DFT results

Crystal	Symmetry	System	Theory	Remark	Result
initially bare β-Si3N4(10-10), then modified (2 N replaced by 3 O: 6.0 per nm²)	-	recoil ejection of SiO3 from the surface, kick along the outward normal to the group SiO3 as a whole with ligands that it shared with its neighbours, which has 1 Si-O and 3 O-Si bonds to the surface and whose Si lies 2.42 Å below the highest atom, 1.32 nm² cell at 0 K, one trajectory after a recoil of 29.67 eV, the departing fragment being the kicked atoms with any ligands that hung on them, less any that have broken away	r²SCAN molecular dynamics	-	inward force on the departing fragment at 78.81 fs -1.00 eV/Å; inward force on the departing fragment at 117.92 fs -1.29 eV/Å; inward force on the departing fragment at 119.51 fs -1.37 eV/Å; inward force on the departing fragment at 127.41 fs 1.25 eV/Å; inward force on the departing fragment at 164.07 fs 0.75 eV/Å
Sn substituting for Co at the coincidence interface of Si-terminated CoSi2(111) with β-Si3N4(0001)	-	substituting on the most open Co site, one solute atom per 0.49 nm², matched at 4:1 surface cells, rotated by 0°, Si3N4 strained by -1.2% and -1.2%	r2SCAN	not checked against measurements; an idealized interface, with no sites tried inside the Si3N4; depends on the coverage, as the cell is narrow	segregation energy from substitutional solution in the CoSi2 bulk (negative when the solute is bound) -1.61 eV
Ga2O3 with an amorphous structure	-	O atom (bonded to 3 Ga at 1.85 to 1.93 Å) (the lower in coupling of 2 such), non-defective cell, melt-quench realization 6	LAK on r²SCAN geometries	such values missed their lab check; a learned potential made the glass	¹⁷O quadrupole coupling C_Q (eQV_zz/h) 4.25 MHz
amorphous Ta3N5	-	one He atom, at one cell's lowest site, centred 2.39 Å from the nearest atom of the undisturbed glass, closest contact He to N 2.46 Å, at rest	r²SCAN+rVV10	a learned potential made the glass; bonds of the glass change; counted from a lower form of the glass	QTAIM charge of He -0.04 e; largest atomic displacement u_max (glass atoms only) 0.91 angstrom; strain energy stored in the glass 0.03 eV
NH2/H-terminated Si(100)-(2×1) (one of each per dimer, all NH2 on the same side of the dimer row)	-	band of the rock of CH3 bonded to C (mixed with the C-C stretch of CH3 bonded to C; the higher in wavenumber of 2 such; 2 modes per cell) at the reacting site after the step N-H* + Hf(NEtMe)4 → N-Hf(NEtMe)3* + HNEtMe, supercell cross-section 1.2 nm²	rev-vdW-DF2	the product may have lower forms	intensity-weighted average harmonic wavenumber 1038 cm^-1
Si2Cl6(ads) on Mo3Si(110) with Si termination and a precoverage of 8.9 Si/nm²	-	cell cross-section 1.35 nm^2	rev-vdW-DF2	-	Bader charge on the adsorbate (net) -0.07 e; ΔΦ (after minus before adsorption) -0.08 eV; largest harmonic frequency of the adsorbed species 581 cm^-1
hydroxylated α-Al2O3(0001) termination with 15.3 μ-OH/nm²	-	C atom (in a molecule with no bond to the surface; bonded to N and 2 C; C-N 1.36 Å, C-C 1.40 to 1.41 Å) of intact adsorbed benzotriazole, at a coverage of 0.73/nm²	r²SCAN ΔSCF on r²SCAN+rVV10 geometries	its lab check passed, but had no case like this	BE(C 1s) relative to E_vac of the surface prior to adsorption (single-line experimental calibration) 290.46 eV
uncoated W2N(001) in the tetragonal β-Mo2N structure type	-	ordered monolayer of the thiol C18H38S (R-SH → RS* + ½ H2, R = octadecyl), molecular coverage 3.64 nm⁻², 2 per periodic cell	rev-vdW-DF2	this kind of calculation missed its lab check	molecular layer thickness, taken as the vertical distance from the uncoated surface's top atom to the layer's top atom, H not counted 16.3 angstrom
In-Ga-Zn oxide (amorphous, 2:1:2 metal atomic ratio)	-	metal atom (of those within 4 Å) whose 1s level changes most at interstitial H (charge +1)	HSE06 ΔSCF on r²SCAN geometries	not checked against measurements; a learned potential made the glass; without the cell's charged background, about 0.2 eV higher per unit of positive charge; some sites aren't minima in HSE06; some sites include a lasting rearrangement of the glass	Zn 2p BE shift vs. the defect-free film's Zn mean (average of 14 Zn sites) 0.05 eV; Zn 2p XPS binding-energy shift from the element's average in the defect-free film (lowest of 14 sites occupied by Zn) -0.72 eV; highest Zn 2p core-level shift among 14 Zn sites, relative to the mean Zn 2p binding energy of the defect-free film 0.64 eV
otherwise unpassivated AlSb(110) surface	-	reaction H* → H(g) (desorption of a radical) at a surface Al atom, one Sb neighbor left uncapped, A_cell = 1.61 nm²	r²SCAN+rVV10	not checked against measurements	E_desorption 1.94 eV
amorphous Ga-Zn oxide (Ga:Zn = 1:1)	-	Zn atom (bonded to 4 O at 1.85 to 2.03 Å), defect-free, quenched sample 7	r²SCAN with semicore states	such values missed their lab check; a learned potential made the glass	⁶⁷Zn quadrupole coupling constant (C_Q) -23.5 MHz
normal spinel Al2MgO4	-	Si_O defect	DD-RSH-CAM	this charge state isn't settled	nearest-neighbour distance d_NN of Si (neighbour: Al), charge +1 2.46 angstrom; off-center displacement of Si (charge state +1) 0.66 angstrom; nearest-neighbour distance d_NN of Si (neighbour: Mg), charge 0 2.35 angstrom; off-center displacement of Si (charge state 0) 0.59 angstrom; nearest-neighbour distance d_NN of Si (neighbour: Al), charge -1 2.30 angstrom; off-center displacement of Si (charge state -1) 0.52 angstrom
amorphous In-Zn oxide (In:Zn = 5:1)	-	Zn atom (neighbours O at 1.93, 2.02 and 2.08 Å; H at 1.73 Å; nearest metal In at 3.09 Å; 1.73 Å from the defect) at an O vacancy holding one H (charge +1; as H on metal; the missing O was bonded to 2 In and 2 Zn; nearest metals Zn at 1.9 Å, In at 2.2 Å, In at 2.3 Å, Zn at 2.7 Å and In at 3.8 Å)	r2SCAN	not checked against measurements; a learned potential made the glass; without the cell's charged background, about 0.2 eV higher per unit of positive charge; with the core hole its sign may differ	Zn 1s binding energy shift in the initial-state approximation, relative to the Zn mean in the pristine film 0.63 eV; Zn 1s BE shift (initial state only, same atom, defective minus pristine) 0.63 eV
AsGa	No. 216	Fe_Ga at the Ga core of the perfect 60° dislocation, Burgers vector 1/2⟨110⟩, line along ⟨110⟩, glide plane (111), core structure: glide set, with a 5/7 ring and a single period, one defect per 16.0 Å of line	HSE06 on r²SCAN geometries	the same calculation in r2SCAN missed its lab check in Si	segregation energy to the dislocation for charge state 0, sign chosen so that positive means attraction 0.42 eV
non-crystalline In-Ga oxide of metal composition In:Ga = 1:2	-	H atom (of a hydroxyl; nearest O at 0.979 and 2.08 Å; its O has Ga at 1.96 Å (which has 5 O), In at 2.18 Å (6 O), In at 2.60 Å (4 O)) at interstitial H (charge -1; as a hydroxyl; nearest metals Ga at 2.5 Å, In at 2.7 Å, Ga at 3.1 Å, In at 3.2 Å and Ga at 3.2 Å)	LAK on r²SCAN geometries	such values missed their lab check, which had only other elements; a learned potential made the glass; the structure isn't a minimum in HSE06; metals trap two of the electrons, and in HSE06 such forms are almost never as stable as charge +1; includes a lasting rearrangement of the glass	²H quadrupolar coupling constant (C_Q) 0.255 MHz; quadrupole asymmetry parameter η 0.07
reaction CO* → C* + O* on Ru/Si-terminated CsCl-type RuSi(110) precovered with 14.4 Si per nm²	-	cell cross-section 0.97 nm^2	harmonic transition-state theory on rev-vdW-DF2	this method missed its lab check on clean surfaces' barriers; an adsorbed state may be short-lived; the surface itself rearranges	log10 of the forward rate constant in s⁻¹ at 200 °C 1.1; log10 of the forward rate constant in s⁻¹ at 300 °C 3.1; log10 of the forward rate constant in s⁻¹ at 400 °C 4.5